Calculated properties

DD-RSH-CAM predicts that Sc_{Mo} in 2H-MoSe2 (P6_3/mmc) has a nearest-neighbour Sc–Se distance, charge state -3 of 2.59 angstrom and a Sc dopant offset from the lattice site at q = -3 of 0.01 angstrom.

HSE06 gives Sc_{Ge} in alpha-GeSe a nearest-neighbour Sc–Se distance, charge state +1 of 2.67 angstrom, a Sc dopant offset from the lattice site at q = +1 of 0.41 angstrom, a nearest-neighbour Sc–Se distance, charge state 0 of 2.68 angstrom, a Sc dopant offset from the lattice site at q = 0 of 0.44 angstrom, a nearest-neighbour Sc–Se distance, charge state -1 of 2.61 angstrom and a Sc dopant offset from the lattice site at q = -1 of 0.60 angstrom.